We ran HSE06 hybrid DFT on neutral interstitial O in tetragonal AlGa4Mn (I4/mcm) (24-atom supercell) and found that its near-Fermi-level density of states (DOS, window half-width ≈ 0.4 eV) is 0.335 states/eV per atom, its spin polarisation near the Fermi level is -32.27 % and its max. atomic spin moment m_s is 2.940 Bohr magnetons. We ran TM on Ba3Sc2TaO9 (P-3m1) and found that its near-Fermi-level density of states (DOS, window half-width ≈ 0.4 eV) is 0.552 states/eV per atom. When TaO (Pm-3m) is calculated with LAK, the near-Fermi-level density of states (DOS, window half-width ≈ 0.4 eV) is 0.256 states/eV per atom. We ran r2SCAN+rVV10 on Bi substituting for S in V2CS2 (R-3m) (1 in 14) and found that its near-Fermi-level density of states (DOS, window half-width ≈ 0.4 eV) is 0.387 states/eV per atom. We ran DFT-LDA on a neutral Ga interstitial in Y6GaBi2 (P-62m) (27-atom cell) and found that its near-Fermi-level density of states (DOS, window half-width ≈ 0.4 eV) is 1.093 states/eV per atom. When a Br substitutional on Te in rock-salt gallium telluride (site fraction 1/27) is calculated with N12 (remark: doubtful), the near-Fermi-level density of states (DOS, window half-width ≈ 0.4 eV) is 0.462 states/eV per atom. We ran r2SCAN meta-GGA on neutral interstitial B in orthorhombic CuZr4C2 (Cmcm) (28-atom supercell) and found that its near-Fermi-level density of states (DOS, window half-width ≈ 0.4 eV) is 0.551 states/eV per atom. We ran SG4 on a neutral Hf vacancy in orthorhombic Ti2HfC (Cmmm) (36-atom supercell) and found that its near-Fermi-level density of states (DOS, window half-width ≈ 0.4 eV) is 0.945 states/eV per atom. When TiAu2Al (Fm-3m) is calculated with r2SCAN+rVV10+SOC, the near-Fermi-level density of states (DOS, window half-width ≈ 0.4 eV) is 0.548 states/eV per atom. We ran HISS on orthorhombic CoNbTe2 (Cmce) and found that its near-Fermi-level density of states (DOS, window half-width ≈ 0.4 eV) is 0.427 states/eV per atom. We ran MGGAC on V substituting for Mo in MoCo2Ni (I-4m2) (1 in 9) (remark: doubtful) and found that its near-Fermi-level density of states (DOS, window half-width ≈ 0.4 eV) is 0.658 states/eV per atom, its spin polarisation near the Fermi level is 9.31 %, its net spin magnetic moment per cell is 22.61 Bohr magnetons and its max. atomic spin moment m_s is 1.600 Bohr magnetons. When Ga substituting for Al in NbAuAl (P-6m2) (1 in 12) is calculated with r2SCAN+SOC, the near-Fermi-level density of states (DOS, window half-width ≈ 0.4 eV) is 0.582 states/eV per atom. When a neutral Nb vacancy in rhombohedral Mo3Nb2 (R-3m) (35-atom supercell) is calculated with GAM, the near-Fermi-level density of states (DOS, window half-width ≈ 0.4 eV) is 0.721 states/eV per atom. When orthorhombic PtNiRuTi (Pmmm) is calculated with r2SCAN meta-GGA, the near-Fermi-level density of states (DOS, window half-width ≈ 0.4 eV) is 0.859 states/eV per atom. We ran r2SCAN meta-GGA on a C substitutional on N (site 1 of 5) in monoclinic ordered Hf0.75Ti0.25N (C2/m) (site fraction 1/24) and found that its near-Fermi-level density of states (DOS, window half-width ≈ 0.4 eV) is 0.344 states/eV per atom. When Nb substituting for Ta in TaW7 (P-4m2) (1 in 4) is calculated with N12, the near-Fermi-level density of states (DOS, window half-width ≈ 0.4 eV) is 0.530 states/eV per atom. When an Au substitutional on Zn in hexagonal ZnNb4C2P (P-6m2) (site fraction 1/4) is calculated with optB88-vdW, the near-Fermi-level density of states (DOS, window half-width ≈ 0.4 eV) is 0.338 states/eV per atom. We ran MS1 on a Tl substitutional on Al (next to 2 Al and 10 Pt) in orthorhombic Al3Pt5 (Pbam) (site fraction 1/12) and found that its near-Fermi-level density of states (DOS, window half-width ≈ 0.4 eV) is 0.286 states/eV per atom. When orthorhombic Ga2Zn2La (Fmmm) is calculated with AM05, the near-Fermi-level density of states (DOS, window half-width ≈ 0.4 eV) is 0.340 states/eV per atom. When orthorhombic NiTi4C2 (Cmcm) is calculated with GGA-PBEsol, the near-Fermi-level density of states (DOS, window half-width ≈ 0.4 eV) is 0.600 states/eV per atom. We ran r2SCAN+SOC on Cd substituting for Mg in Mg4CuGa (I422) (1 in 16) and found that its near-Fermi-level density of states (DOS, window half-width ≈ 0.4 eV) is 0.350 states/eV per atom. When a Cd substitutional on Mg in hexagonal Ga2Cu3Mg (P63/mmc) (site fraction 1/6) is calculated with HSE06 hybrid DFT, the near-Fermi-level density of states (DOS, window half-width ≈ 0.4 eV) is 0.243 states/eV per atom. When a P substitutional on Sb (next to 5 In and 1 Sb) in monoclinic In3AsSb2 (C2/m) (site fraction 1/8) is calculated with GGA-PBEsol, the near-Fermi-level density of states (DOS, window half-width ≈ 0.4 eV) is 0.355 states/eV per atom. When a Cd substitutional on Al in monoclinic Al2Zn3Ag2 (C2/m) (site fraction 1/8) is calculated with HSE06 hybrid DFT, the near-Fermi-level density of states (DOS, window half-width ≈ 0.4 eV) is 0.269 states/eV per atom. We ran r2SCAN meta-GGA on orthorhombic In3Ti5 (Cmmm) and found that its near-Fermi-level density of states (DOS, window half-width ≈ 0.4 eV) is 1.128 states/eV per atom. When monoclinic niobium disulfide (NbS2) (Cm) is calculated with GGA-PBEsol, the near-Fermi-level density of states (DOS, window half-width ≈ 0.4 eV) is 0.721 states/eV per atom. When a neutral Zr vacancy in tetragonal Al4Ni5Zr (P4/mmm) (40-atom supercell) is calculated with GGA-PBEsol, the near-Fermi-level density of states (DOS, window half-width ≈ 0.4 eV) is 0.528 states/eV per atom. We ran vdW-DF on a Co substitutional on Si in trigonal Ni3Pd3GeSi2 (P31m) (site fraction 1/6) and found that its near-Fermi-level density of states (DOS, window half-width ≈ 0.4 eV) is 0.455 states/eV per atom, its spin polarisation near the Fermi level is -25.55 %, its net spin magnetic moment per cell is 3.057 Bohr magnetons and its max. atomic spin moment m_s is 1.994 Bohr magnetons. We ran r2SCAN meta-GGA on a neutral Pt-on-Zn antisite defect in tetragonal ZnPt9Fe2 (P4/mmm) (48-atom supercell) and found that its near-Fermi-level density of states (DOS, window half-width ≈ 0.4 eV) is 0.739 states/eV per atom, its spin polarisation near the Fermi level is -8.52 % and its max. atomic spin moment m_s is 3.576 Bohr magnetons. When a Ni substitutional on Al in cubic ytterbium dialuminide (YbAl2) (Fd-3m) (site fraction 1/16) is calculated with BEEF-vdW, the near-Fermi-level density of states (DOS, window half-width ≈ 0.4 eV) is 0.471 states/eV per atom. When a Bi substitutional on Sb (next to 2 B) in tetragonal In2BSb3 (I-4m2) (site fraction 1/15) is calculated with r2SCAN meta-GGA, the near-Fermi-level density of states (DOS, window half-width ≈ 0.4 eV) is 0.134 states/eV per atom. We ran r2SCAN meta-GGA on monoclinic NiCoFe2 (Cm) and found that its near-Fermi-level density of states (DOS, window half-width ≈ 0.4 eV) is 0.885 states/eV per atom, its spin polarisation near the Fermi level is -68.54 % and its max. atomic spin moment m_s is 2.853 Bohr magnetons.